r²SCAN run on molybdenum, (001) slab, thickness ~8 Å, Nb replacing the outermost Mo atoms finished: mean density of states in a window of roughly ±0.2 eV centred on E_F = 0.964 states/eV per atom
PBEsol run on CoNi (C2/m), (001) surface, 15.1 Å film finished: mean density of states in a window of roughly ±0.2 eV centred on E_F = 1.142 states/eV per atom, near-E_F spin polarization = -73.44 %, largest local magnetic moment (spin contribution) = 1.741 μB
SG4 run on rhombohedral Pt2Au3 (R-3m) finished: mean density of states in a window of roughly ±0.2 eV centred on E_F = 0.467 states/eV per atom
r²SCAN run on tetragonal Rh4Zn3Sb (I4/mmm), (100) face, 10.8 Å thick layer finished: mean density of states in a window of roughly ±0.2 eV centred on E_F = 0.439 states/eV per atom